Simulation summary

aluminum nitride, P substituting for Al, q = -1, S = 1/2, approximate Cs symmetry by r2SCAN on HSE06 geometries (remark: this charge is never the stable one) => integrated spin density summed over all Al sites 0.14 electrons, integrated spin density summed over all N sites 0.37 electrons, integrated spin density summed over all P sites 0.49 electrons
ZrN (Fm-3m), randomly placed N vacancies, 12.0 per 100 lattice sites, or 24% of the N sites by r2SCAN on PBEsol geometries => N(EF) 0.39 states/(eV atom)
amorphous mixed oxide of indium, gallium and zinc in the atomic proportions 2:1:2, In atom (bonded to 5 O; 2.54 Å from the defect) at an O vacancy (charge +2; the missing O was bonded to 3 In; nearest metals In at 2.5 Å, In at 2.5 Å, In at 2.5 Å, In at 3.3 Å and Zn at 3.4 Å) by r2SCAN meta-GGA (remark: not checked against measurements; a learned potential made the glass; includes a lasting rearrangement of the glass; without the cell's charged background, about 0.2 eV higher per unit of positive charge; with the core hole its sign may differ) => initial-state In 1s core-level binding energy shift relative to the In average in the defect-free film 0.35 eV, change in the atom's initial-state In 1s binding energy on introducing the defect 0.31 eV
reaction of Ga(CH3)3 with Si2H6 to form Ga(SiH3)(CH3)2 and SiH3CH3 in the gas phase by r2SCAN-D4//ωB97X-D3(BJ) (remark: not checked against measurements) => 298 K reaction enthalpy -21.6 kJ/mol
oxygen vacancy (V_O) close to the interface between amorphous SiO2 and amorphous InGaZnO4, mixed Ga/Zn coordination (1 Ga, 2 Zn), 2.2 Å inside a-InGaZnO4 from interface 2 by HSE06 hybrid DFT (remark: one site in one model; one charge is only metastable; the glass itself may hold the carrier; the defect moves or rebonds away from this site; not converged with the cell's size; an unsure charge correction; a lower structure may be missing; this method missed its lab check) => (+2/0) charge transition level above the VBM of amorphous SiO2 3.93 eV, E_CBM(a-SiO2) − ε(+2/0) 3.54 eV
Sb(NH2)2⁻ formation through loss of neutral NH2 in DEA to gaseous Sb(NH2)3 by B2GP-PLYP-D3(BJ)//ωB97X-D3(BJ) (remark: not checked against measurements) => thermodynamic threshold energy at 0 K 2.02 eV
rock salt tantalum carbide (Fm-3m, #225), O interstitial migration, path: the lowest for long-range travel by r2SCAN meta-GGA (remark: not checked against measurements) => migration energy ΔEm 0.93 eV, activation volume for migration (positive when the barrier increases with pressure) -0.6 Å³, rate of change of the diffusion barrier with equibiaxial tensile strain in the (001) plane 22 meV/%, strain derivative of the migration barrier for uniaxial stress along [100] (tensile strain positive) 9 meV/%
wurtzite GaN with Zn on 16.7% of the cation sites and Zr on 16.7% of the cation sites, (0001) film at 0% biaxial strain, one quasi-random Ga32Zn8Zr8N48 cell by r2SCAN meta-GGA (remark: the same calculation in r2SCAN+rVV10 missed its lab check) => ε∞ perpendicular to c 6.08, optical dielectric constant along the c-axis 6.24
amorphous mixed oxide of indium, gallium and zinc in the atomic proportions 3:1:2, Zn atom (bonded to 4 O; 3.47 Å from the defect) at an O vacancy holding one H (charge +1; as H on metal; the missing O was bonded to 2 In and 2 Zn; nearest metals Zn at 1.8 Å, In at 2.1 Å, In at 2.5 Å, Zn at 2.6 Å and In at 3.1 Å) by HSE06 on r2SCAN geometries (remark: such values missed their lab check; a learned potential made the glass) => ⁶⁷Zn C_Q 24.3 MHz
F-terminated α-Al2O3(0001) (10.2 F/nm²), reaction Al* + 3 F* + 2 Si(CH3)3(OCH3)(g) → Al vacancy + AlF(OCH3)2(g) + 2 SiF(CH3)3(g) at a top Al atom (originally bonded to 3 F and 3 O), rebuilt surface, 1.37 nm² simulation cell by HSE06-D3(BJ)//r2SCAN+rVV10 (remark: r2SCAN+rVV10 missed its lab check on which materials etch; the starting site has a lower form; the surface has many rebuilt forms, and lower ones may exist) => total reaction energy per atom removed 4.47 eV
gaseous Mo(SiH2F)F4 by ωB97X-D3(BJ) => dipole moment 1.40 D
atomic S adsorbed on Si(100)-(2×1), with one H on each dimer atom, surface coverage 0.85 /nm² by HSE06-D3//r2SCAN+rVV10 (remark: not checked against measurements; a bond of the surface opens) => binding energy to the surface (negative if bound) -4.51 eV